{"compound": "defect chalcopyrite Al2Te4Zn", "method": "PET-OMat-S (machine-learned potential)", "enthalpy of formation [eV/atom]": -0.5}
{"compound": "monoclinic Cu2MgSe3SnTe", "space_group": "Cm", "method": "rVV10", "volume [Å^3/atom]": 27}
{"compound": "RbLiWO4", "space_group": "I-4", "method": "PBEsol", "enthalpy of formation [eV/atom]": -2.3}
{"compound": "SrRu2Ga3", "space_group": "P6/mmm", "system": "on the lattice of CaRu2Ga3", "method": "r2SCAN", "300 K lattice-scattering resistivity in the basal plane [μΩ cm]": 78.41, "phonon-limited electrical resistivity ρ_c at 300 K [μΩ cm]": 19.42, "λ": 0.372, "electron mean free path λ (300 K) [nm]": 4.993}
{"compound": "scheelite-type ScVO4", "space_group": "I41/a", "method": "r2SCAN", "elastic modulus C44 [GPa]": 50.04, "Poisson's ratio (Voigt–Reuss–Hill average)": 0.364, "v_L (polycrystal) [km/s]": 7.605, "aggregate shear-wave velocity V_S [km/s]": 3.516, "θ_D from the mean sound velocity [K]": 538.8}
{"compound": "Mg2CdO3", "space_group": "P-3m1", "system": "-0.8% biaxial strain in the (10-10) plane", "method": "mBEEF", "volume [Å^3/atom]": 10}
{"compound": "SnCdZnO3", "space_group": "P-3m1", "method": "r2SCAN+rVV10", "enthalpy of formation [eV/atom]": -1.2}
{"compound": "MgZn4Se2Te3", "space_group": "R3m", "system": "+1% uniaxial strain along [1-100]", "method": "HSE06", "volume [Å^3/atom]": 28}
{"compound": "tetragonal Cu6NiPt", "space_group": "P4/mmm", "method": "r2SCAN+rVV10", "volume [Å^3/atom]": 12}
{"compound": "hexagonal AlCd", "space_group": "P-6m2", "system": "3 + 3 superlattice", "method": "MS0", "electronic density of states near the Fermi level (within about 0.4 eV) [states/eV per atom]": 0.356}
{"compound": "rhombohedral AuCa2N", "space_group": "R-3m", "method": "LAK", "remark": "doubtful: it includes the strain energy of another functional's geometry", "enthalpy of formation [eV/atom]": -1.0}
{"compound": "La3CaMg2", "space_group": "P4/mmm", "method": "LDA", "electronic density of states near the Fermi level (within about 0.2 eV) [states/eV per atom]": 1.014}